{"compound": "SnSi5C6", "space_group": "Cm, monoclinic", "system": "ε_biax = -2.4% in the (001) plane", "method": "HSE06 hybrid DFT", "calculated minimum direct energy gap [eV]": 3.515}
{"compound": "Sc5Ga2N7", "space_group": "R-3m, rhombohedral", "method": "MACE-MPA-0 (machine-learned potential)", "E_f [eV/atom]": -1.41}